Relaxed structures from a DFT study of these cases:
- the reaction Sc(Me2amd)2* + H(Me2amd)(g) → Sc(Me2amd)3* + H* (on O) (Me2amd = N,N'-dimethylacetamidinate) at a top Sc atom (originally bonded to 5 O) on bare bixbyite Sc2O3(111)
- the reaction Sc(Me2amd)3* + 3 H* (on O) → Sc vacancy holding 3 H + Sc(Me2amd)3(g) (Me2amd = N,N'-dimethylacetamidinate) at a top Sc atom (originally bonded to 5 O) on bare bixbyite Sc2O3(111)
- the reaction Sc* + 3 H(Me2amd)(g) → Sc vacancy holding 3 H + Sc(Me2amd)3(g) (Me2amd = N,N'-dimethylacetamidinate) at a top Sc atom (originally bonded to 5 O) on bare bixbyite Sc2O3(111)
- the etch reaction 1/2 Sc2O3(s) + 3 H(Me2amd)(g) → Sc(Me2amd)3(g) + 1.5 H2O(g) (Me2amd = N,N'-dimethylacetamidinate) of bulk Sc2O3 (Ia-3)
- a top Sc atom (originally bonded to 5 O) carrying 2 Me2amd (the surface has 2 H on its O atoms; Me2amd = N,N'-dimethylacetamidinate) on bare bixbyite Sc2O3(111)
- a top Sc atom (originally bonded to 5 O) carrying 3 Me2amd (the surface has 3 H on its O atoms; Me2amd = N,N'-dimethylacetamidinate) on bare bixbyite Sc2O3(111)

They can include metastable forms and reference structures, such as a clean host or a free molecule. Learned potentials proposed many of the starting structures, and made any amorphous part.

A slab (C12H30N6O72Sc48), relaxed in r2SCAN+rVV10 with the first 34 atoms held:
168
Lattice="13.8763 0 0 6.9381 12.0172 0 0 0 27.5" pbc="T T F"
O 6.898 2.085 6
O 8.621 4.931 6
O 5.295 5.001 6
O 10.243 1.831 6.31
O 3.403 2.231 6.31
O 7.169 7.955 6.31
O 14.059 1.939 6.417
O 8.526 10.889 6.417
O 19.044 11.206 6.417
O 15.714 4.765 6.463
O 10.146 8.044 6.463
O 15.769 11.226 6.463
Sc 6.938 4.006 6.726
Sc 1.949 0.896 6.787
Sc 12.126 1.24 6.786
Sc 6.74 9.881 6.786
Sc 5.207 1.409 6.898
Sc 10.053 3.804 6.898
Sc 5.555 6.804 6.898
Sc 8.414 1.132 7.011
Sc 13.979 3.92 7.026
Sc 3.711 4.165 7.011
Sc 8.689 6.721 7.011
Sc 10.282 9.968 7.026
Sc 17.368 10.146 7.026
O 13.538 6.071 7.293
Sc 15.597 6.64 7.262
Sc 11.828 7.207 7.261
O 15.726 8.689 7.293
O 12.365 9.275 7.293
Sc 14.204 10.188 7.261
O 12.027 3.328 7.557
O 18.856 8.752 7.557
O 10.745 11.954 7.557
O 6.595 0.078 7.747
O 10.513 5.681 7.729
O 3.708 6.258 7.742
O 5.369 3.083 7.998
O 8.529 3.102 8.007
O 6.918 5.815 7.991
O 12.235 0.891 8.788
O 1.593 1.017 8.791
O 7.053 10.116 8.773
O 14.215 3.924 9.047
O 10.181 9.757 9.034
O 17.219 10.332 9.039
O 8.823 0.698 9.218
O 3.148 4.022 9.216
O 8.841 7.27 9.183
O 15.414 6.778 9.277
O 12.029 7.309 9.277
O 14.169 9.96 9.282
Sc 10.165 11.874 9.544
Sc 12.373 2.858 9.6
Sc 13.545 5.859 9.56
Sc 15.894 8.823 9.605
Sc 19.059 9.307 9.585
Sc 12.181 9.365 9.578
Sc 6.963 0.007 9.773
Sc 10.401 6.002 9.765
Sc 17.343 6.012 9.771
Sc 20.77 11.998 9.838
Sc 4.926 3.213 9.949
Sc 7.264 6.126 9.93
Sc 8.681 2.62 9.982
Sc 1.739 2.72 10.017
Sc 8.428 9.118 9.981
Sc 10.683 0.114 10.094
O 6.632 2.03 10.297
O 8.779 4.717 10.269
O 5.396 5.243 10.294
O 11.968 4.751 10.358
O 17.632 8.003 10.407
O 11.972 11.305 10.377
O 3.58 1.681 10.527
O 6.607 8.053 10.52
O 10.654 2.224 10.586
O 19.263 10.985 10.681
O 13.806 1.867 10.829
O 8.62 11.123 10.768
O 13.891 6.24 11.518
O 12.317 8.94 11.57
O 15.439 9.024 11.615
O 17.108 5.768 11.839
O 10.298 6.361 11.808
O 14.137 11.889 11.876
O 9.965 0.051 11.995
O 1.979 3.287 12.048
O 8.795 8.694 12.007
O 8.405 2.767 12.243
Sc 6.609 1.849 12.306
O 5.109 3.342 12.291
Sc 8.978 4.787 12.28
Sc 5.21 5.376 12.301
O 7.265 5.945 12.298
Sc 3.455 1.904 12.529
Sc 12.085 5.276 12.497
Sc 17.071 7.804 12.533
Sc 6.859 8.009 12.5
Sc 12.306 10.959 12.454
Sc 15.242 5.207 12.63
Sc 10.765 8.204 12.64
Sc 10.459 1.953 12.716
Sc 13.865 7.935 12.723
Sc 15.661 10.731 12.656
Sc 8.761 10.791 12.758
Sc 14.127 2.189 12.897
O 1.868 0.772 13.061
O 5.034 0.8 13.145
O 10.63 3.995 13.084
O 5.081 7.287 13.095
O 13.622 4.149 13.184
O 6.925 9.945 13.338
O 10.601 10.176 13.291
O 12.295 1.506 13.427
O 15.465 6.997 13.549
O 12.203 7.105 13.547
H 6.186 10.543 13.499
O 17.066 9.59 13.652
O 13.846 9.95 13.737
H 17.776 10.082 14.078
H 13.684 9.882 14.682
N 9.751 1.404 14.905
H 9.046 3.357 14.895
H 7.743 2.165 15.053
H 10.987 4.812 15.225
N 14.4 2.245 15.286
C 8.779 2.402 15.347
H 15.915 3.762 15.333
Sc 12.252 1.393 15.43
H 14.24 4.3 15.493
N 17.87 11.611 15.634
N 0.264 0.05 15.667
C 9.809 0.286 15.66
H 3.032 0.388 15.803
C 1.037 1.101 15.791
C 14.931 3.508 15.771
H 7.042 9.997 15.832
H 8.702 10.563 15.797
H 7.719 0.313 16.229
C 11.436 4.697 16.21
H 12.345 5.316 16.219
C 7.693 10.8 16.165
H 17.295 9.668 16.282
C 2.397 1.029 16.424
H 8.793 2.543 16.432
N 11.687 3.296 16.438
H 19.001 10.062 16.427
H 2.871 2.003 16.506
C 17.999 10.471 16.526
H 15.52 10.823 16.603
C 15.604 11.908 16.559
H 15.058 3.525 16.86
H 10.746 5.126 16.952
H 7.742 10.775 17.262
H 2.35 0.575 17.416
H 8.855 0.24 17.579
C 12.139 2.879 17.616
H 17.856 10.753 17.576
N 12.329 1.567 17.696
H 13.039 4.671 18.373
C 12.425 3.844 18.735
H 19.971 11.911 18.684
C 12.967 0.972 18.841
H 13.994 1.334 19.011
H 11.491 4.284 19.095
H 12.926 3.369 19.574
H 12.412 1.126 19.776

A slab (C12H30N6O72Sc48), relaxed in r2SCAN+rVV10 with the first 34 atoms held:
168
Lattice="13.8763 0 0 6.9381 12.0172 0 0 0 27.5" pbc="T T F"
O 6.898 2.085 6
O 8.621 4.931 6
O 5.295 5.001 6
O 10.243 1.831 6.31
O 3.403 2.231 6.31
O 7.169 7.955 6.31
O 14.059 1.939 6.417
O 8.526 10.889 6.417
O 19.044 11.206 6.417
O 15.714 4.765 6.463
O 10.146 8.044 6.463
O 15.769 11.226 6.463
Sc 6.938 4.006 6.726
Sc 1.949 0.896 6.787
Sc 12.126 1.24 6.786
Sc 6.74 9.881 6.786
Sc 5.207 1.409 6.898
Sc 10.053 3.804 6.898
Sc 5.555 6.804 6.898
Sc 8.414 1.132 7.011
Sc 13.979 3.92 7.026
Sc 3.711 4.165 7.011
Sc 8.689 6.721 7.011
Sc 10.282 9.968 7.026
Sc 17.368 10.146 7.026
O 13.538 6.071 7.293
Sc 15.597 6.64 7.262
Sc 11.828 7.207 7.261
O 15.726 8.689 7.293
O 12.365 9.275 7.293
Sc 14.204 10.188 7.261
O 12.027 3.328 7.557
O 18.856 8.752 7.557
O 10.745 11.954 7.557
O 6.593 0.075 7.737
O 10.511 5.68 7.733
O 3.71 6.255 7.748
O 5.362 3.087 7.997
O 8.528 3.105 8.005
O 6.915 5.815 7.993
O 12.231 0.892 8.793
O 1.591 1.017 8.791
O 7.052 10.12 8.77
O 10.175 9.754 9.027
O 17.222 10.329 9.041
O 14.213 3.927 9.051
O 8.82 0.7 9.215
O 3.141 4.024 9.223
O 8.841 7.267 9.184
O 15.421 6.776 9.273
O 12.037 7.304 9.276
O 14.174 9.957 9.284
Sc 12.366 2.855 9.603
Sc 13.554 5.867 9.581
Sc 15.894 8.823 9.584
Sc 19.074 9.319 9.574
Sc 12.173 9.374 9.572
Sc 10.176 11.868 9.552
Sc 6.945 0.014 9.775
Sc 10.404 6.005 9.771
Sc 17.335 6 9.763
Sc 20.764 12.001 9.838
Sc 7.267 6.124 9.929
Sc 8.678 2.617 9.98
Sc 1.732 2.71 10.009
Sc 4.923 3.211 9.952
Sc 8.429 9.122 9.975
Sc 10.661 0.106 10.13
O 6.626 2.05 10.287
O 8.779 4.717 10.271
O 5.382 5.25 10.304
O 11.982 4.761 10.378
O 17.662 7.997 10.388
O 11.977 11.294 10.367
O 3.578 1.682 10.53
O 6.611 8.055 10.518
O 10.651 2.221 10.594
O 19.264 10.982 10.687
O 13.804 1.868 10.832
O 8.619 11.124 10.766
O 13.952 6.247 11.552
O 12.258 8.909 11.552
O 15.467 8.942 11.589
O 10.287 6.357 11.814
O 14.14 11.937 11.842
O 17.076 5.818 11.874
O 9.932 0.04 12.019
O 1.97 3.296 12.043
O 8.79 8.693 11.995
Sc 6.606 1.845 12.302
O 8.401 2.77 12.25
O 5.088 3.354 12.287
Sc 8.98 4.776 12.286
Sc 5.215 5.376 12.301
O 7.258 5.939 12.305
Sc 17.153 7.851 12.426
Sc 3.466 1.887 12.534
Sc 12.078 5.283 12.507
Sc 6.882 8.012 12.494
Sc 12.369 10.922 12.543
Sc 15.224 5.144 12.619
Sc 10.437 1.927 12.721
Sc 13.77 8.074 12.72
Sc 10.729 8.202 12.661
Sc 15.557 10.668 12.673
Sc 8.768 10.795 12.759
Sc 14.111 2.164 12.906
O 1.859 0.78 13.063
O 10.636 3.993 13.083
O 5.09 7.309 13.08
O 5.039 0.811 13.155
O 13.622 4.141 13.207
O 10.582 10.171 13.296
O 12.288 1.493 13.424
O 6.947 9.927 13.367
O 12.19 7.102 13.544
O 17.032 9.541 13.65
O 13.848 9.917 13.558
H 6.22 10.52 13.589
O 15.479 6.999 13.721
H 17.726 10.072 14.057
H 15.568 7.249 14.645
N 9.782 1.459 14.941
H 9.151 3.434 14.955
H 7.803 2.287 15.067
H 11.07 4.856 15.223
N 14.384 2.219 15.292
Sc 12.22 1.389 15.431
C 8.839 2.483 15.385
H 15.91 3.722 15.353
H 14.232 4.27 15.504
N 17.823 11.606 15.622
N 0.218 0.026 15.669
C 9.783 0.316 15.661
C 0.996 1.072 15.814
C 14.92 3.475 15.784
H 2.975 0.316 15.923
H 6.963 9.978 15.874
H 8.63 10.522 15.879
C 11.485 4.727 16.222
C 7.614 10.78 16.21
H 7.704 0.451 16.254
H 12.391 5.35 16.271
H 17.159 9.694 16.273
N 11.733 3.325 16.437
H 18.888 9.993 16.38
H 15.373 10.873 16.448
C 2.331 0.991 16.496
H 8.838 2.602 16.473
C 17.912 10.456 16.503
C 15.554 11.945 16.528
H 2.825 1.956 16.564
H 15.039 3.49 16.875
H 10.767 5.145 16.942
H 7.625 10.779 17.308
H 2.237 0.572 17.5
H 8.839 0.144 17.577
C 12.111 2.881 17.629
H 17.805 10.738 17.557
N 12.278 1.564 17.696
H 12.834 4.727 18.457
H 19.803 11.878 18.71
C 12.341 3.813 18.789
C 12.82 0.939 18.873
H 13.843 1.267 19.116
H 11.382 4.109 19.224
H 12.936 3.349 19.573
H 12.209 1.101 19.772

A slab (C12H30N6O72Sc48), relaxed in r2SCAN+rVV10 with the first 34 atoms held:
168
Lattice="13.8763 0 0 6.9381 12.0172 0 0 0 27.5" pbc="T T F"
O 6.898 2.085 6
O 8.621 4.931 6
O 5.295 5.001 6
O 10.243 1.831 6.31
O 3.403 2.231 6.31
O 7.169 7.955 6.31
O 14.059 1.939 6.417
O 8.526 10.889 6.417
O 19.044 11.206 6.417
O 15.714 4.765 6.463
O 10.146 8.044 6.463
O 15.769 11.226 6.463
Sc 6.938 4.006 6.726
Sc 1.949 0.896 6.787
Sc 12.126 1.24 6.786
Sc 6.74 9.881 6.786
Sc 5.207 1.409 6.898
Sc 10.053 3.804 6.898
Sc 5.555 6.804 6.898
Sc 8.414 1.132 7.011
Sc 13.979 3.92 7.026
Sc 3.711 4.165 7.011
Sc 8.689 6.721 7.011
Sc 10.282 9.968 7.026
Sc 17.368 10.146 7.026
O 13.538 6.071 7.293
Sc 15.597 6.64 7.262
Sc 11.828 7.207 7.261
O 15.726 8.689 7.293
O 12.365 9.275 7.293
Sc 14.204 10.188 7.261
O 12.027 3.328 7.557
O 18.856 8.752 7.557
O 10.745 11.954 7.557
O 6.593 0.076 7.73
O 10.508 5.683 7.731
O 3.711 6.256 7.738
O 5.368 3.084 7.994
O 8.526 3.107 8.002
O 6.922 5.82 7.992
O 12.23 0.885 8.789
O 1.592 1.012 8.793
O 7.058 10.113 8.779
O 10.17 9.763 9.037
O 17.23 10.332 9.044
O 14.211 3.924 9.053
O 8.821 0.703 9.199
O 3.146 4.016 9.211
O 8.845 7.278 9.2
O 15.421 6.771 9.276
O 12.031 7.308 9.279
O 14.166 9.956 9.284
Sc 10.179 11.875 9.543
Sc 12.366 2.861 9.603
Sc 13.551 5.867 9.586
Sc 15.897 8.814 9.606
Sc 19.054 9.306 9.578
Sc 12.17 9.363 9.589
Sc 6.958 0.015 9.751
Sc 13.822 0.003 9.806
Sc 3.47 6.005 9.766
Sc 10.408 6 9.762
Sc 4.922 3.21 9.943
Sc 7.268 6.118 9.933
Sc 8.675 2.624 9.973
Sc 1.734 2.724 10.027
Sc 8.429 9.122 9.993
Sc 10.653 0.116 10.124
O 6.625 2.042 10.283
O 8.788 4.72 10.264
O 5.4 5.233 10.293
O 11.965 4.75 10.365
O 17.657 7.99 10.385
O 11.989 11.301 10.358
O 3.578 1.675 10.526
O 6.623 8.057 10.522
O 10.641 2.228 10.574
O 19.27 10.99 10.711
O 13.803 1.861 10.831
O 8.605 11.129 10.778
O 13.875 6.253 11.538
O 12.184 8.953 11.602
O 15.453 8.968 11.59
O 17.108 5.756 11.829
O 10.292 6.373 11.808
O 14.16 11.933 11.826
O 9.928 0.063 11.999
O 1.974 3.278 12.054
O 8.806 8.751 12.103
O 8.385 2.782 12.234
Sc 6.603 1.846 12.298
O 5.096 3.323 12.297
Sc 8.973 4.776 12.278
Sc 5.208 5.36 12.3
O 7.266 5.942 12.278
H 19.871 10.533 12.392
Sc 3.461 1.887 12.524
Sc 12.102 5.271 12.511
Sc 17.07 7.793 12.517
Sc 6.833 8.008 12.489
Sc 12.476 10.93 12.459
Sc 15.235 5.23 12.628
Sc 10.423 1.946 12.712
Sc 10.746 8.12 12.683
Sc 15.605 10.665 12.687
Sc 8.566 10.829 12.735
Sc 13.865 8.021 12.835
Sc 14.111 2.199 12.916
O 6.653 10.069 12.963
O 1.866 0.759 13.069
O 5.031 0.753 13.148
O 10.626 4.005 13.073
O 5.087 7.258 13.1
O 13.635 4.154 13.222
O 12.27 1.528 13.396
O 17.168 9.603 13.54
O 10.523 10.205 13.537
O 15.481 7.005 13.562
O 12.179 7.081 13.582
O 13.865 9.951 13.567
H 17.945 10.086 13.838
H 10.754 10.642 14.364
N 9.726 1.499 14.892
H 7.775 2.401 15.02
H 9.168 3.496 14.951
H 11.141 4.805 15.246
N 14.387 2.11 15.293
Sc 12.19 1.332 15.391
C 8.816 2.546 15.352
H 14.429 4.172 15.472
H 6.706 9.897 15.454
N 7.075 11.93 15.488
C 9.677 0.345 15.602
H 2.162 3.432 15.591
H 8.423 10.278 15.573
N 17.712 11.64 15.629
C 0.93 0.921 15.769
C 14.974 3.312 15.857
C 7.415 10.591 15.903
H 3.038 1.197 15.984
H 7.565 0.493 16.054
H 17.035 9.679 16.08
C 11.555 4.658 16.242
H 15.19 10.89 16.209
H 12.473 5.26 16.297
H 8.806 2.637 16.443
N 11.781 3.25 16.443
H 18.731 10.005 16.402
C 17.735 10.438 16.441
C 15.383 11.953 16.364
C 2.196 0.812 16.568
H 9.353 11.807 16.867
H 14.916 3.337 16.953
H 10.845 5.081 16.969
H 7.393 10.452 16.992
H 8.592 0.085 17.438
H 2.126 1.424 17.47
H 17.507 10.654 17.493
C 12.155 2.786 17.629
N 12.378 1.477 17.659
H 12.948 4.551 18.55
H 19.888 11.766 18.636
C 12.843 0.815 18.847
C 12.321 3.698 18.816
H 11.351 4.104 19.115
H 13.825 1.171 19.198
H 12.149 0.902 19.696
H 12.758 3.188 19.671

A slab (C12H30N6O72Sc48), relaxed in r2SCAN+rVV10 with the first 34 atoms held:
168
Lattice="13.8763 0 0 6.9381 12.0172 0 0 0 27.5" pbc="T T F"
O 6.898 2.085 6
O 8.621 4.931 6
O 5.295 5.001 6
O 10.243 1.831 6.31
O 3.403 2.231 6.31
O 7.169 7.955 6.31
O 14.059 1.939 6.417
O 8.526 10.889 6.417
O 19.044 11.206 6.417
O 15.714 4.765 6.463
O 10.146 8.044 6.463
O 15.769 11.226 6.463
Sc 6.938 4.006 6.726
Sc 1.949 0.896 6.787
Sc 12.126 1.24 6.786
Sc 6.74 9.881 6.786
Sc 5.207 1.409 6.898
Sc 10.053 3.804 6.898
Sc 5.555 6.804 6.898
Sc 8.414 1.132 7.011
Sc 13.979 3.92 7.026
Sc 3.711 4.165 7.011
Sc 8.689 6.721 7.011
Sc 10.282 9.968 7.026
Sc 17.368 10.146 7.026
O 13.538 6.071 7.293
Sc 15.597 6.64 7.262
Sc 11.828 7.207 7.261
O 15.726 8.689 7.293
O 12.365 9.275 7.293
Sc 14.204 10.188 7.261
O 12.027 3.328 7.557
O 18.856 8.752 7.557
O 10.745 11.954 7.557
O 6.589 0.071 7.734
O 10.512 5.679 7.73
O 3.71 6.251 7.735
O 5.363 3.084 7.998
O 8.513 3.12 7.989
O 6.916 5.824 7.993
O 12.245 0.879 8.8
O 1.571 1.007 8.808
O 7.025 10.137 8.789
O 10.178 9.76 9.036
O 17.23 10.333 9.036
O 14.214 3.918 9.053
O 8.806 0.724 9.17
O 3.137 4.007 9.216
O 8.841 7.281 9.178
O 15.425 6.78 9.28
O 12.04 7.305 9.277
O 14.185 9.959 9.289
Sc 12.374 2.878 9.588
Sc 13.562 5.869 9.598
Sc 15.902 8.825 9.615
Sc 19.068 9.294 9.562
Sc 12.188 9.369 9.595
Sc 10.176 11.864 9.557
Sc 6.943 0.007 9.765
Sc 3.471 5.988 9.75
Sc 10.415 6.013 9.765
Sc 8.634 2.656 9.949
Sc 7.266 6.147 9.93
Sc 20.767 11.997 9.869
Sc 10.631 0.155 10.036
Sc 1.73 2.716 10.043
Sc 4.91 3.2 9.952
Sc 8.435 9.123 9.992
O 6.61 2.035 10.28
O 8.781 4.747 10.258
O 5.409 5.227 10.29
O 11.986 4.757 10.372
O 17.671 7.969 10.357
O 11.989 11.298 10.371
O 3.561 1.671 10.546
O 10.617 2.284 10.506
O 6.608 8.076 10.552
O 19.216 10.961 10.763
O 8.611 11.131 10.788
O 13.782 1.862 10.87
O 13.932 6.208 11.562
O 12.354 8.915 11.565
O 15.564 9.022 11.637
O 17.122 5.757 11.821
O 10.333 6.368 11.806
O 14.179 11.936 11.84
O 9.893 0.148 11.889
O 8.826 8.69 11.977
H 18.475 10.382 12.018
O 1.957 3.268 12.077
O 8.376 2.827 12.204
Sc 6.595 1.849 12.295
O 5.086 3.331 12.293
Sc 9 4.828 12.271
Sc 5.239 5.349 12.296
O 7.282 5.963 12.3
Sc 17.144 7.748 12.437
Sc 12.126 5.292 12.526
Sc 6.888 8.007 12.545
Sc 12.435 10.897 12.549
Sc 3.445 1.868 12.553
Sc 10.369 2.017 12.587
Sc 10.813 8.196 12.645
Sc 15.258 5.211 12.68
Sc 15.623 10.775 12.68
Sc 13.924 8.05 12.827
O 17.975 9.886 12.778
Sc 8.837 10.758 12.781
Sc 14.067 2.136 12.92
O 1.826 0.765 13.136
O 5.053 0.795 13.139
O 10.642 4.019 13.076
O 5.103 7.228 13.132
O 13.656 4.115 13.306
O 10.65 10.156 13.291
O 12.162 1.465 13.358
H 18.021 10.499 13.538
O 15.58 7.045 13.56
O 12.242 7.097 13.561
O 7.165 9.811 13.6
O 13.946 9.962 13.595
H 6.612 10.383 14.16
N 9.495 1.498 14.783
N 16.776 11.255 14.841
H 9.292 3.552 14.943
H 7.736 2.695 14.989
H 17.225 9.235 15.168
C 9.132 0.299 15.256
Sc 11.824 1.132 15.27
C 8.787 2.661 15.311
H 12.326 4.654 15.339
N 14.05 1.561 15.469
H 15.533 9.619 15.47
H 2.045 2.55 15.623
H 14.479 3.584 15.581
C 16.555 9.999 15.57
N 20.175 11.485 15.709
H 14.274 11.34 15.82
C 0.302 0.36 16.031
C 14.878 2.645 15.964
C 7.989 0.107 16.212
H 10.841 4.986 16.226
H 19.197 9.714 16.181
C 11.793 4.436 16.263
H 7.406 1.007 16.368
H 8.804 2.69 16.405
N 11.606 3.012 16.369
H 7.061 9.61 16.369
C 6.198 10.272 16.503
H 16.784 10.099 16.636
H 2.296 0.601 16.775
C 1.386 0.058 17.024
H 14.897 2.707 17.058
H 12.38 4.852 17.092
H 8.546 11.011 17.055
H 15.306 11.783 17.178
N 11.139 1.111 17.454
C 11.254 2.439 17.511
H 6.091 10.48 17.575
H 1.077 0.364 18.028
H 17.771 11.306 18.389
H 10.454 4.151 18.525
C 10.823 0.352 18.636
C 11.014 3.245 18.76
H 9.827 0.574 19.047
H 11.966 3.564 19.192
H 11.545 0.496 19.453
H 10.474 2.678 19.515

A slab (C12H30N6O72Sc48), relaxed in r2SCAN+rVV10 with the first 34 atoms held:
168
Lattice="13.8763 0 0 6.9381 12.0172 0 0 0 27.5" pbc="T T F"
O 6.898 2.085 6
O 8.621 4.931 6
O 5.295 5.001 6
O 10.243 1.831 6.31
O 3.403 2.231 6.31
O 7.169 7.955 6.31
O 14.059 1.939 6.417
O 8.526 10.889 6.417
O 19.044 11.206 6.417
O 15.714 4.765 6.463
O 10.146 8.044 6.463
O 15.769 11.226 6.463
Sc 6.938 4.006 6.726
Sc 1.949 0.896 6.787
Sc 12.126 1.24 6.786
Sc 6.74 9.881 6.786
Sc 5.207 1.409 6.898
Sc 10.053 3.804 6.898
Sc 5.555 6.804 6.898
Sc 8.414 1.132 7.011
Sc 13.979 3.92 7.026
Sc 3.711 4.165 7.011
Sc 8.689 6.721 7.011
Sc 10.282 9.968 7.026
Sc 17.368 10.146 7.026
O 13.538 6.071 7.293
Sc 15.597 6.64 7.262
Sc 11.828 7.207 7.261
O 15.726 8.689 7.293
O 12.365 9.275 7.293
Sc 14.204 10.188 7.261
O 12.027 3.328 7.557
O 18.856 8.752 7.557
O 10.745 11.954 7.557
O 10.514 5.675 7.729
O 3.705 6.264 7.736
O 6.603 0.085 7.752
O 5.374 3.088 7.993
O 8.52 3.11 7.995
O 6.916 5.821 7.992
O 12.237 0.854 8.802
O 1.595 1.022 8.795
O 7.001 10.142 8.776
O 14.219 3.93 9.041
O 10.18 9.758 9.035
O 17.275 10.34 9.046
O 8.827 0.718 9.193
O 3.146 4.031 9.2
O 8.849 7.271 9.187
O 15.402 6.791 9.28
O 12.03 7.308 9.276
O 14.17 9.972 9.273
Sc 12.393 2.878 9.592
Sc 13.544 5.867 9.57
Sc 15.879 8.841 9.632
Sc 19.079 9.218 9.553
Sc 12.178 9.368 9.571
Sc 10.168 11.862 9.574
Sc 0.055 0.033 9.804
Sc 6.967 -0.001 9.798
Sc 10.397 6.007 9.769
Sc 17.325 6.008 9.763
Sc 4.94 3.236 9.945
Sc 10.627 0.149 10.016
Sc 1.756 2.742 10.031
Sc 8.64 2.659 9.95
Sc 7.256 6.149 9.95
Sc 8.41 9.129 10.014
O 6.647 2.048 10.297
O 8.785 4.716 10.282
O 5.37 5.276 10.279
O 11.973 4.746 10.365
O 17.629 8 10.368
O 11.987 11.315 10.367
O 3.613 1.712 10.488
O 10.633 2.261 10.545
O 6.626 8.058 10.529
O 8.578 11.094 10.742
O 13.799 1.887 10.806
O 19.303 10.971 10.805
O 13.884 6.227 11.531
O 12.326 8.946 11.553
O 15.415 9.035 11.609
H 19.534 10.751 11.733
O 17.103 5.787 11.842
O 10.3 6.355 11.813
O 10.016 0.062 11.898
O 14.171 11.907 11.883
O 1.986 3.328 12.032
O 8.816 8.713 12.026
O 7.226 5.889 12.23
Sc 6.612 1.85 12.313
O 8.432 2.755 12.272
O 5.132 3.391 12.273
Sc 8.983 4.808 12.3
Sc 5.194 5.427 12.29
Sc 3.466 1.919 12.5
Sc 12.098 5.282 12.523
Sc 16.994 7.837 12.47
Sc 12.315 10.961 12.45
Sc 10.412 1.998 12.559
Sc 7.005 7.964 12.644
Sc 10.772 8.239 12.636
O 1.867 0.789 12.683
Sc 15.232 5.218 12.653
Sc 13.869 7.967 12.717
Sc 15.764 10.814 12.829
Sc 14.211 2.168 12.915
Sc 8.669 10.816 12.914
O 5.039 0.822 13.124
O 10.643 3.967 13.09
O 5.063 7.472 13.112
O 13.633 4.123 13.223
O 6.625 9.97 13.158
O 10.608 10.202 13.236
O 12.27 1.423 13.313
O 12.2 7.112 13.54
O 17.163 9.552 13.538
O 15.445 7.007 13.556
O 13.829 9.948 13.738
H 12.211 0.58 13.786
H 9.299 6.654 13.996
Sc 18.93 9.594 14.293
H 7.18 0.47 14.495
N 9.241 0.155 14.666
H 13.669 9.879 14.684
N 7.54 7.395 14.831
H 8.067 1.948 14.92
C 8.709 6.544 14.913
H 8.476 5.468 15.007
C 8.025 0.858 15.074
N 14.915 1.815 15.065
N 8.537 11.553 15.05
H 8.74 9.496 15.289
H 14.04 3.669 15.418
N 18.305 11.465 15.362
C 10.294 0.238 15.489
C 1.57 0.724 15.644
H 9.396 6.791 15.73
C 8.985 10.414 15.834
C 14.697 2.971 15.934
C 6.791 7.52 15.92
N 5.762 8.366 15.933
H 10.069 10.401 16.006
H 7.759 0.691 16.124
H 20.175 10.946 16.141
H 12.937 0.648 16.172
H 15.621 3.516 16.183
C 19.395 11.692 16.311
H 9.52 2.018 16.474
C 10.314 1.287 16.58
H 11.266 1.817 16.561
H 8.478 10.328 16.806
H 14.22 2.708 16.888
H 18.024 9.2 16.948
H 7.823 5.954 17.033
C 2.105 0.84 17.058
C 4.914 8.437 17.111
H 2.908 0.129 17.235
C 7.08 6.732 17.176
H 2.477 1.841 17.264
H 4.386 7.498 17.315
H 19.076 11.598 17.356
H 10.224 0.825 17.567
H 6.166 6.27 17.551
H 1.316 0.632 17.789
H 7.437 7.401 17.964
H 5.46 8.72 18.02
